compound  symmetry  case  functional  remark  result  expt.
BiAl2O3F3  P31m  -  HSE06 hybrid DFT  -  computed electronic band gap 6.17 eV  -
GaSi₃C₃N  Cm, #8  -  r2SCAN meta-GGA  -  computed direct gap Eg^dir 2.11 eV  -
RuPt₄  R3̄m, #166  -  r2SCAN meta-GGA  -  bulk modulus B 282 GPa  -
zinc-blende CoN  -  -  r2SCAN meta-GGA  -  average volume per atom 9.6 A^3/atom  -
AgGaSi₃H₂Br₃  P1̄, #2  start: r²SCAN  G0W0@r2SCAN  -  minimum direct band gap Eg (G0W0 on r2SCAN) 3.17 eV; ΔEg (direct minus fundamental, G0W0 from r²SCAN) 0.00 eV  -
Lu₂MgHfO₆  P2₁/c, #14  -  r2SCAN meta-GGA  -  bulk modulus B 160 GPa  -
Zr₁₃Pd₁₀Cu₃Sn₁₃  P1, #1  neutral Zr vacancy defect (VZr), Zr-rich chemical potentials  r2SCAN meta-GGA  -  defect formation energy 0.47 eV  -
LiBaLaWO₆  P2₁, #4  -  HSE06 hybrid DFT  -  computed electronic band gap 4.75 eV  -
NaCl-type SnTe  -  -  r2SCAN meta-GGA  -  ρ 6.33 g/cm³; energy above the convex hull of competing phases -31 meV atom⁻¹; cohesive energy of the solid 3.03 eV atom⁻¹  density 6.5 g/cm³, cohesive energy 568 kJ/mol (heats of formation)
MgB₄  Pnma, #62  -  r2SCAN meta-GGA  -  modulus of rigidity (G) 120 GPa; Young modulus 289 GPa  -
LaC3O  P-3m1  -  r2SCAN+rVV10  -  ρ 5.05 g/cm³; energy above the convex hull of competing phases 12 meV atom⁻¹; cohesive energy of the solid 7.35 eV atom⁻¹; Fermi-level density of states 0.26 per eV per atom  -
beta-As₂Te₃(0001) slab  -  -  r2SCAN+D4  -  IP 4.96 eV  -
MgSc2HfTe6  P-31m  -  r2SCAN meta-GGA  -  electronic contribution to the dielectric constant from r2SCAN 10.91  -
Co5Pt6Si  P-3m1  (0001) surface, slab: large  learned potential, on a structure that it relaxed and DFT didn't  -  E_ads(O) from an ML potential on its own relaxed geometry without DFT relaxation 1.63 eV  -
Cs₂NiPt₃Ge₄  P1, #1  -  r2SCAN meta-GGA  -  enthalpy of formation -0.37 eV atom⁻¹  -
Hf₅Hg₃N₃(0001) slab  P3m1, #156  -  r2SCAN meta-GGA  -  surface energy σ 0.92 J m-2  -
PoO₂  Fm3̄m, #225  -  r2SCANh  -  enthalpy of formation -0.96 eV atom⁻¹  formation enthalpy -60 kcal/mol (298 K)
SrPb₂NdGaTi₃O₁₂  P1, #1  -  HSE06 hybrid DFT  4f levels left out  computed electronic band gap 3.32 eV  -
W₂C  Pnnm, #58  -  r2SCAN meta-GGA  -  bulk modulus B 352 GPa  -
calcite-type AlBO₃  -  interstitial Ni atom (Niᵢ)  r2SCAN, against HSE06's band edges  -  donor energy level below the bottom of the conduction band 3.41 eV; acceptor ionization energy ΔEA from the valence band edge 7.13 eV; deepest defect level measured from the nearest band edge 3.41 eV  -
Lu21In6HfN28  R-3  -  r2SCAN meta-GGA  -  average volume per atom 13.1 A^3/atom  -
GdAg7HgSn3Te4Se8  P1  -  r2SCAN meta-GGA  the magnetic order is undecided  maximum local magnetic moment 6.99 Bohr magnetons; saturation magnetization 0.11 T; energy by which FM order is favored over the best competing order 0.0 meV per magnetic atom  -
NaBiS2  C2/m  -  r2SCAN+rVV10  -  average volume per atom 23.2 A^3/atom  -
CaZn(SO₄)₂  P4̄n2, #118  -  an estimate of Ce³⁺'s light (r2SCAN+U ΔSCF and a learned potential's force constants)  -  estimated Ce³⁺ Stokes shift 0.26 eV; est. emission FWHM per band (Ce³⁺ doublet, 300 K) 199 meV  -
SrNiO₂  P2₁/c, #14  without spin polarization  r2SCAN meta-GGA  -  enthalpy of formation -2.06 eV atom⁻¹  -
HfZrPd₂Au₄(212̄) slab  P2/c, #13  -  r2SCAN meta-GGA  -  surface energy σ 1.38 J m-2  -
Pa₃AsN₄  P4/mmm, #123  -  r2SCAN meta-GGA  -  enthalpy of formation -1.91 eV atom⁻¹  -
antiperovskite La3InO  Pm-3m  -  r2SCAN+rVV10  -  magnetization M 0.00 μB per atom  -
Sr₃PBr₃  I4₁32, #214  -  r2SCAN+rVV10  -  bulk modulus B 23 GPa  -
Tl₂MoO₄  C2, #5  -  G0W0@r2SCAN (with r2SCAN's spin-orbit coupling added)  -  computed minimum direct band gap (G0W0+SOC) 4.78 eV; lowest direct bandgap relative to the fundamental bandgap (one-shot GW with spin-orbit interaction) 0.19 eV  -
CuV3O9  C2/c  -  r2SCAN meta-GGA  -  maximum local magnetic moment 1.03 Bohr magnetons; saturation magnetization 0.00 T; energy by which FM order is favored over the best competing order -31 meV per magnetic atom  -
KW₁₉N₃₀  Amm2, #38  -  r2SCAN meta-GGA  -  enthalpy of formation -0.45 eV atom⁻¹  -